Calculated properties

According to DFT-LDA, Ta2ReRh in Fm-3m has an incompressibility of 289 GPa.
At the r²SCAN level, CaSiTeO₆ in No. 14 shows an incompressibility of 92 GPa.